We ran HSE06 on r2SCAN geometries on a Zn atom (bonded to 4 O; 3.83 Å from the defect) at interstitial H (charge -1; as a hydroxyl; nearest metals Zn at 2.4 Å, Zn at 2.5 Å, Zn at 2.6 Å, In at 3.1 Å and Ga at 3.3 Å) in a-InGaZnO4 at a low density of 5.24 g/cm³ (remark: such values missed their lab check; a learned potential made the glass; metals trap two of the electrons, and in HSE06 such forms are almost never as stable as charge +1; includes a lasting rearrangement of the glass; the sign means little, as η is near 1) and found that its quadrupole coupling C_Q of ⁶⁷Zn is 30.4 MHz.